Within LDA, CaTiO3 in the perovskite structure with 1 In and 1 F substituting for Ti and O, respectively, per 8 f.u. (stress-free P1 cell, most stable ordering found, pseudocubic frame with a ≤ b ≤ c) (remark: the same calculation in PBEsol on the r2SCAN+rVV10 structure missed its lab check) is found to have an ε∞,aa of 5.74, an optical dielectric constant along the b axis of 5.79 and an ε∞ along c of 5.61.